- FrS2AtO8 (C2/m): r2SCAN meta-GGA S 3p electron count per atom (filled states) 1.2, occupied S 3p band centre relative to the VBM -6.21 eV, At 6p electron count per atom (filled states) 3.2, occupied At 6p band centre relative to the VBM -2.72 eV, O 2p electron count per atom (filled states) 4.8, occupied O 2p band centre relative to the VBM -3.09 eV
- FeCo$_{2}$GaN (P4/mmm): r2SCAN meta-GGA Ga 4p electron count per atom (filled states) 2.5, mean energy of the filled gallium 4p states measured from the Fermi level -4.00 eV, N 2p electron count per atom (filled states) 4.2, mean energy of the filled nitrogen 2p states measured from the Fermi level -7.23 eV